[r2SCAN-D4//ωB97X-D3(BJ)] the gas-phase dissociative electron attachment e⁻ + ScCl2 → ScCl + Cl⁻ (remark: not checked against measurements; a ground state's spin is unsure): thermochemical threshold at 0 K = 1.51 eV
[r2SCAN-D4//ωB97X-D3(BJ)] gas-phase EI fragmentation WFCl2 + e⁻ → [WFCl]⁺ + Cl + 2e⁻ (remark: not checked against measurements): thermochemical threshold at 0 K = 12.52 eV
[ωB97M-V//ωB97X-D3(BJ)] the gas-phase dissociative electron attachment e⁻ + HfF4(py) → HfF3(py) + F⁻, py: pyridine (remark: not checked against measurements): thermochemical threshold at 0 K = 3.33 eV
[B2GP-PLYP-D3(BJ)//ωB97X-D3(BJ)] the gas-phase dissociative ionization e⁻ + BMe2(SMe) → BMe(SMe)⁺ + CH3 + 2 e⁻ (remark: not checked against measurements): thermochemical threshold at 0 K = 10.55 eV
[ωB97M-V//ωB97X-D3(BJ)] gas-phase dissociative electron attachment e⁻ + GaCl(NMe3) → GaCl⁻ + NMe3 (remark: not checked against measurements): thermochemical threshold at 0 K = 0.40 eV
[B2GP-PLYP-D3(BJ)//ωB97X-D3(BJ)] La⁻ + NH2 channel in DEA to La(NH2) in the gas phase (remark: not checked against measurements; an atom's spin-orbit lowering may be too small): thermochemical threshold at 0 K = 3.80 eV
[B2GP-PLYP-D3(BJ)//ωB97X-D3(BJ)] the gas-phase dissociative ionization e⁻ + SiMe3(dmae) → SiMe2(dmae) + CH3⁺ + 2 e⁻, dmae: 2-dimethylaminoethoxo (remark: not checked against measurements): thermochemical threshold at 0 K = 13.62 eV
[PBE0-D3(BJ)//ωB97X-D3(BJ)] gas-phase dissociative ionization e⁻ + GaMe(NH2) → Ga(NH2)⁺ + CH3 + 2 e⁻ (remark: not checked against measurements): thermochemical threshold at 0 K = 9.60 eV
[ωB97M-V//ωB97X-D3(BJ)] gas-phase dissociative electron attachment e⁻ + MoCp2F2 → MoCpF2 + Cp⁻ (remark: not checked against measurements; a ground state's spin is unsure): thermochemical threshold at 0 K = 0.71 eV
[PBE0-D3(BJ)//ωB97X-D3(BJ)] gas-phase dissociative ionization e⁻ + Hf(OMe) → Hf + OCH3⁺ (rearranged) + 2 e⁻ (remark: not checked against measurements; an atom's spin-orbit lowering may be too small): thermochemical threshold at 0 K = 12.44 eV
[PBE0-D3(BJ)//ωB97X-D3(BJ)] reaction SiH2I(g) + e⁻ → SiHI⁻(g) + H(g) (remark: not checked against measurements): thermochemical threshold at 0 K = 0.97 eV
[r2SCAN-D4//ωB97X-D3(BJ)] the gas-phase ion-pair formation e⁻ + 1,3,5-C6H3F3 → C6H3F2⁺ (SMILES Fc1c[c]cc(F)c1) + F⁻ + e⁻, parent molecule: 1,3,5-trifluorobenzene (remark: not checked against measurements): thermochemical threshold at 0 K = 10.94 eV